## β-Si3N4(0001) with 6.0 NH2 and 6.0 NH per nm², Si atom (in Cl4Si2; bonded to 3 Cl and Si) of the adsorbed product of the step N-Si(SiCl3)Cl2* + H → N-Si(SiCl3)Cl* + HCl (earlier: Si2Cl6 binds at N-H and loses Cl as HCl; SiCl3 = trichlorosilyl), coverage 0.67 per nm²
r²SCAN+rVV10 results
remark: the product may have lower forms
minimum Si–Cl bond length: 2.04 angstrom
longest Si–Cl bond length: 2.06 angstrom
silicon–silicon bond length: 2.36 angstrom
vertical distance above the highest heavy atom of the adsorbate-free surface: 3.1 angstrom

## hydroxyl-covered monoclinic HfO2(001) with a bridging OH density of 7.6 × 10¹⁴ cm⁻², Si atom (in Cl5Si2; bonded to 3 Cl and Si) of the adsorbed product of the step O-H* + Si2Cl6 → O-Si(SiCl3)Cl2* + HCl (SiCl3 = trichlorosilyl), coverage 0.95 per nm²
r²SCAN+rVV10 results
remark: the product may have lower forms
minimum Si–Cl bond length: 2.04 angstrom
longest Si–Cl bond length: 2.15 angstrom
silicon–silicon bond length: 2.39 angstrom
vertical distance above the highest heavy atom of the adsorbate-free surface: 2.4 angstrom